Computed values

The reaction Zr* + 4 F* + 4 CH3OH(g) → Zr vacancy + Zr(OCH3)4(g) + 4 HF(g) at a top Zr atom (originally bonded to already come out onto the surface, 6.4 Å from its site, and has 6 F) on fluorinated monoclinic ZrO2(-111), with 18.0 F per nm² (in a rebuilt form of the surface, 1.33 nm² cell) was studied in RPBE//r2SCAN+rVV10 (remark: r2SCAN+rVV10 missed its lab check on which materials etch; the surface has many rebuilt forms, and lower ones may exist; the surface is metastable, as it has a lower form), where its overall reaction energy per atom removed equals 3.03 eV.
the reaction Mo((CH3)3CN)(NH3)* → Mo((CH3)3CN)(NH2)* + H* on Mo/N-terminated β-Mo2N(001) was studied in rev-vdW-DF2 (remark: the program warned about an electronic state), where its N-H distance in the transition state (breaking bond) equals 1.28 Å, its magnitude of the transition state's imaginary frequency (rigid slab) equals 1021 cm-1, its net Bader charge on the adsorbate in the transition state equals -0.47 e and its zero-point correction to the forward barrier equals -0.17 eV.
Within LC-ωPBE-D3(BJ)/SMD//B3LYP-D4 with no outer waters, the aqueous equilibrium [Co(H2O)6]²⁺ + SO3²⁻ ⇌ [Co(SO3)(H2O)5] + H2O (ligand, in any protonation state: sulfite) (remark: the same calculation in ωB97M-V/SMD missed its lab check; the method's mean absolute error on like measurements is 8.8 log units) is found to have a log10 of the binding constant at 25 °C of 15.4.
EtCpH adsorbed on Ir(111) (EtCpH: 1-ethylcyclopentadiene) was studied in rev-vdW-DF2 (remark: this method missed its lab check), where its adsorption energy (negative if bound) equals -2.56 eV and its formation energy (against CH4(g) and H2(g)) equals 4.54 eV.
Al9Rh2 (P21/c) was studied in r2SCAN+rVV10//rev-vdW-DF2, where its formation energy equals -0.51 eV per atom.
Ni/Si-terminated NiSi(111) with adsorbed CH2CCHC was studied in RPBE//rev-vdW-DF2 (remark: the same calculation in rev-vdW-DF2 missed its lab check), where its formation energy (against CH4(g) and H2(g)) equals 5.92 eV.
a (001)-oriented ferroelectric KNbO3 film (P4mm) sandwiched between short-circuited nickel-terminated NiAl(001) electrodes (single-domain NbO2-terminated slab, 17 cation layers thick, CsCl-type NiAl constrained to the slab's in-plane lattice, abrupt contacts) was studied in PBEsol on r2SCAN+rVV10 geometries (remark: the same calculation in HSE06 missed its lab check; sensitive to the k-mesh; carriers spilled into the film in r2SCAN+rVV10, so barriers and fields reflect a pinned band edge, not the interface), where its electron barrier (interface that the polarization points away from) equals -0.10 eV, its electron barrier (interface that the polarization points toward) equals -0.45 eV, its hole barrier (interface that the polarization points away from) equals 1.65 eV and its hole barrier (interface that the polarization points toward) equals 2.00 eV.
Within r2SCAN + T-matrix and Boltzmann transport, a Nb_In center in GaInO4Zn (R3m) (ordered approximant, 1e20 defects/cc, each with charge +2, excl. free-carrier scattering, directional avg.) (remark: this method missed its lab check on dopants that give free carriers; the defect's scattering is probably a little low; the change in the bonds probably reaches beyond the atoms calculated; the real, disordered material conducts heat much less well) is found to have a lattice thermal conductivity at 200 K of 32.8 W/(m K), a lattice thermal conductivity at 400 K of 14.8 W/(m K) and a lattice thermal conductivity at 600 K of 9.75 W/(m K).
Within r²SCAN, an O atom (bonded to 3 In and 1 Zn at 1.90 to 2.32 Å) in non-crystalline In-Zn oxide of metal composition In:Zn = 1:1 (quenched structure 2, no defects) (remark: such values missed their lab check; a learned potential made the glass) is found to have a quadrupole coupling C_Q of ¹⁷O of 1.46 MHz and a field-gradient asymmetry η of 0.40.
interstitial H at the Σ7 (321)[-111] symmetric tilt grain boundary in CsCl-type RuAl (areal solute density 1/1.00 nm⁻²) was studied in RPBE (remark: not checked against measurements), where its Rice-Wang change in the work of separation per solute atom (negative if embrittling) (solute at its most stable site on either fracture surface) equals -0.61 eV.
Within optB88-vdW//rev-vdW-DF2, B2/γ-TiAl(110) (Al-terminated) (remark: the same calculation in rev-vdW-DF2 missed its lab check) is found to have a formation energy (against BH3(g) and H2(g)) of -1.52 eV.
Within rev-vdW-DF2, a 4-layer stack of BN in Ab Bc Ab Ba stacking (stacking listed bottom to top, anions in uppercase) (remark: not checked against measurements) is found to have a mean electrostatic potential at layer 2's atoms minus layer 1's (from the bottom) of 156.8 mV, a mean electrostatic potential at layer 3's atoms minus layer 2's (from the bottom) of -132.0 mV and a mean electrostatic potential at layer 4's atoms minus layer 3's (from the bottom) of -30.6 mV.